First-principles data

GGA-PBEsol gives LaY₄Se₅ in R-3m a formation energy of -1.90 eV per atom.